DFT results

| Compound | Space group | Method | Result |
|---|---|---|---|
| C$_{14}$H$_{10}$ClNO$_2$ | P$\bar{1}$, No. 2 | r²SCAN+rVV10 | minimum carbon–hydrogen bond distance d$_{min}$ 1.08 Å; minimum carbon–oxygen bond distance d$_{min}$ 1.21 Å; shortest C–C bond length 1.37 Å; minimum carbon–nitrogen bond distance d$_{min}$ 1.37 Å; minimum carbon–chlorine bond distance d$_{min}$ 1.73 Å |
| ScVRu2 | P4/mmm | DFT-r2SCAN | minimum vanadium–ruthenium bond distance d$_{min}$ 2.60 Å; minimum scandium–ruthenium bond distance d$_{min}$ 2.76 Å |
| Cs$_3$Np$_3$Se$_8$Sn | R$\bar{3}$m, No. 166 | r²SCAN+rVV10 | minimum tin–selenium bond distance d$_{min}$ 2.87 Å; minimum neptunium–selenium bond distance d$_{min}$ 2.90 Å; minimum cesium–selenium bond distance d$_{min}$ 3.59 Å |
| Li3Ni2TiO6 | C2/m | r²SCAN+U | minimum titanium–oxygen bond distance d$_{min}$ 1.96 Å; minimum nickel–oxygen bond distance d$_{min}$ 1.97 Å; minimum lithium–oxygen bond distance d$_{min}$ 2.09 Å |